Calculated properties

[PBE+D3(BJ)] rhombohedral Ge₂SiN₄ in R3m, (11-20) biaxial strain, ε = +4.5% (remark: doubtful): directionally averaged hole effective mass (harmonic mean) = 0.970 m_0